* amorphous InGaZnO4 of low density (5.53 g/cm³), O atom (bonded to 2 In and 1 Zn; to 3 In and 1 Zn without the defect; 3.89 Å from the defect) at an O vacancy (charge +2; the missing O was bonded to 2 In, 1 Ga and 1 Zn; nearest metals Ga at 2.0 Å, Zn at 2.0 Å, In at 2.2 Å, In at 2.7 Å and In at 2.8 Å): LAK on r2SCAN geometries (remark: such values missed their lab check; a learned potential made the glass; the sign means little, as η is near 1) C_Q (e²qQ/h) of ¹⁷O -3.24 MHz